K2ScSbTe2S2 (space group P2/m, monoclinic); r2SCAN (remark: doubtful: the cell and its end members may not have kept one structure); formation energy referenced to the P2/m phases of K2ScSbTe4 and K2ScSbS4 96.82 meV atom⁻¹